First-principles data

| compound | system | theory | remark | result |
|---|---|---|---|---|
| the gas-phase dissociative electron attachment e⁻ + Nb(NtBu)F3 → Nb(NtBu)F2 + F⁻ | - | ωB97M-V//ωB97X-D3(BJ) | not checked against measurements | thermochemical threshold energy at 0 K 2.81 eV |
| germanium–rhenium neutral-atom pair in isolation | lowest state identified, spin-unrestricted SCF | scalar-relativistic r2SCAN | - | expectation value of S² (0.8 Å apart) 0.75; expectation value of S² (0.9 Å apart) 0.76; expectation value of S² (1 Å apart) 0.76; expectation value of S² (1.1 Å apart) 0.76; expectation value of S² (1.2 Å apart) 0.75; expectation value of S² (1.3 Å apart) 3.76 |
| the reaction Ti(CH3CH(CH3)OH)(CH3CH(CH3)O)N* → Ti(CH3CH(CH3)O)N* + CH3CH(CH3)OH* on N/Ti-terminated TiN(100) | - | RPBE//rev-vdW-DF2 | - | activation barrier from the adsorbed reactant 0.79 eV |
| amorphous gallium zinc oxide (Ga:Zn = 2:1 in atomic ratio) with interstitial oxygen | at a site where it rests at charge 0 as a peroxide ion, with O bonded to Ga at 1.89 Å, Zn at 2.10 Å, and O bonded to Ga at 1.95 Å, Zn at 2.16 Å, Zn at 2.22 Å, Fermi level at the conduction band minimum, against ½O2 | r²SCAN | a learned potential made the glass; not checked against measurements, and a related check on crystals missed; one site in one model; includes a lasting rearrangement of the glass | formation energy (charge 0) 0.82 eV; formation energy (charge -2) -2.13 eV |
| the reaction SiBr3I* → SiBr2I* + Br* on Si-terminated tetragonal WSi2(112) | - | harmonic transition-state theory on r2SCAN+rVV10//rev-vdW-DF2 | the same calculation in rev-vdW-DF2 missed its lab check on barriers; the barrier may be far too high, as the path may not begin at the reactant's lowest pose; the saddle is mainly another motion than the bond's breaking | log10 of the backward rate constant in s⁻¹ (300 °C, per site at unit coverages) -6.4; log10 of the reaction probability per collision from the gas (300 °C) -2.1 |
| 4H-SiC | F at the C position (FC), 4H polytype, off-center F on the hexagonal C site, charge state -1, free-carrier scattering neglected, defect concentration 1×10²⁰ cm⁻³, directionally averaged | PBEsol (partly with r2SCAN force constants) + T-matrix and Boltzmann transport | the same calculation in r2SCAN missed its lab check on dopants that give free carriers; the defect's scattering is probably a little low; from a small supercell, whose images affect the defect strongly | reduction of the lattice thermal conductivity at 300 K 66 %; added thermal resistivity at 300 K 4.5 m K/kW |
| CH₂CH* → CH₂* + CH* reaction on nickel-terminated δ-Ni₂Si(100) (axes b < a < c) | - | optB88-vdW//rev-vdW-DF2 | not checked against measurements | reaction energy (each species adsorbed separately) 0.81 eV |
| wurtzite-structure AlN containing 8.33 at.% magnesium and 8.33 at.% titanium relative to total cations | (0001) film, -2% biaxial strain, one Al₄₀Mg₄Ti₄N₄₈ SQS | r2SCAN+rVV10 | this method missed its lab check | electromechanical coupling kt² 5.4 % |
| amorphous 1:2:1 indium-gallium-zinc oxide | O atom (neighbours Ga at 1.85 Å (which has 5 O), Ga at 1.86 Å (4 O), Zn at 1.90 Å (4 O)), no defects, quench #4, broadening = 1 eV, energy calibrated to expt. ZnO peak | r2SCAN with half a core hole | such values missed their lab check; a learned potential made the glass | onset of the O K-edge absorption (where the cross-section reaches 0.25 Mb) 532.81 eV; centroid of the O K-edge absorption (over 528 to 548 eV) 539.55 eV; peak energy of the O K-edge absorption (1st of 3 peaks) 535.8 eV; peak energy of the O K-edge absorption (2nd of 3 peaks) 537.9 eV; peak energy of the O K-edge absorption (3rd of 3 peaks) 540.6 eV |
| NH substituting for Se in freestanding single-layer InSe | - | r2SCAN+rVV10 | - | most stable charge with Fermi level in mid gap 0.00 e |
| a 4-atom Sb cluster on Mo(110) | unreacted with the surface | RPBE | the same calculation in r2SCAN+rVV10 missed its lab check; a much lower form may have been missed | energy of the heaped or upright form less the flat-lying form 3.90 eV |
| Mg solute atom at the [0001]-tilt Σ7 (21-30) symmetric GB in hexagonal close-packed Ru | replacing ruthenium 2.3 Å from the grain-boundary plane, one solute atom for every 0.61 nm² | r²SCAN | this method missed its lab check | segregation energy from a substitutional site in bulk Ru (negative if bound) -0.59 eV |